First-principles data

## CsK3Lu4Hf4O16 (C2/m)
r2SCAN meta-GGA results
E_form: -3.30 eV/atom

## Na3Sb2Te2O12F (Cm)
r2SCAN meta-GGA results
average volume per atom: 13.2 Å3/atom